DFT results

- polar orthorhombic (Pca21) ZrO2 with Sb on 6.25% of the cation sites and compensating vacancies on 1.56% of the O sites, 0 GPa, Zr30Sb2O63 quasirandom supercell, single configuration: r2SCAN+rVV10 (remark: not checked against measurements) Hill bulk modulus 194 GPa, Hill shear modulus 100 GPa
- polar orthorhombic (Pca21) HfO2 with Al on 12.5% of the cation sites and compensating vacancies on 3.12% of the O sites, 0 GPa, Hf28Al4O62 quasirandom supercell, single configuration: PBEsol (remark: not checked against measurements; a more distorted form of the stress-free polar phase is lower; uncertain, as one strain is very soft) Hill bulk modulus 161 GPa, Hill shear modulus 81 GPa
- Pca2_1 HfO2:(La,Y) with 6.25% La and 6.25% Y on the cation sublattice and 3.12% charge-compensating V_O on the O sublattice, 0 GPa, Hf28La2Y2O62 quasirandom supercell, single configuration: r2SCAN+rVV10 (remark: not checked against measurements) Hill bulk modulus 216 GPa, Hill shear modulus 90 GPa
- polar orthorhombic (Pca21) ZrO2 with In on 12.5% of the cation sites and Ta on 12.5% of the cation sites, stress-free, one quasi-random Zr24In4Ta4O64 cell: LDA (remark: not checked against measurements) Hill bulk modulus 209 GPa, Hill shear modulus 103 GPa